{"formula": "Zr_Ta substitutional defect in amorphous Ta₅₀Si₂₀N₃₀", "case": "mean over sites", "xc": "DFT-r2SCAN", "remark": "not checked against measurements; a learned potential made the glass; some hops end in hardly any well; sites were chosen for an easy hop of the host's atom", "barrier to jump into a neighbouring Ta vacancy [eV]": 1.38}